Within r²SCAN, the SrCaAg(110) surface [I4mm] (film thickness 10.7 Å) is found to have a mean nearest-neighbour (NN) spacing of 3.135 Å, a geometric slab thickness excluding atomic radii of 8.481 Å and a min. internuclear distance of 3.044 Å.

O substituting for N (next to 1 Ge and 3 Si) in ZrGe2Si3N8 [Imm2] (1 in 16) was studied in SCAN+rVV10, where its computed largest gap near E_F equals 2.101 eV and its computed gap between the highest occupied and lowest unoccupied levels equals 0.000 eV.

Within r²SCAN, YPdGa [Pnma] is found to have a lattice parameter along the a axis of 6.995 Å, a length of lattice vector b of 4.460 Å, a lattice parameter c of 7.537 Å, a ρ of 7.487 g cm⁻³, a mean nearest-neighbour (NN) spacing of 2.698 Å and a min. internuclear distance of 2.586 Å.

A (10-11) film of Ta6Mo (about 8 Å thick ({653} on the underlying cubic axes), with Hf for the outermost Ta) was studied in HSE, where its work function equals 3.6 eV.

the Rh₃Cu(112̄0) surface [P6̄m2] (film thickness 4.0 Å) was studied in HSE12, where its electronic DOS in a window of about ±0.2 eV centered on the Fermi energy equals 0.418 states/eV per atom.

HfTa₄C₃N [Cm] was studied in SG4, where its electronic DOS in a window of about ±0.4 eV centered on the Fermi energy equals 0.399 states/eV per atom and its mixing energy relative to HfTa₄N₄ and HfTa₄C₄ in the I4/m structure equals -2.106 meV/atom.

Within r²SCAN, neutral Li in an interstitial position in Sr₂SiS₄ [Ama2] (28-atom host supercell, chemical potentials taken from the elemental phases) is found to have an E_f of 0.5 eV.

PtAuAgZn [P4mm] was studied in PET-MAD-S 1.6 (machine-learned potential), where its elastic stiffness c44 equals 45.13 GPa, its Voigt-Reuss-Hill Poisson ratio ν_VRH equals 0.362, its polycrystalline longitudinal sound velocity equals 3.452 km/s, its S-wave velocity of the polycrystalline material equals 1.603 km/s and its Θ_D (elastic) equals 213.4 K.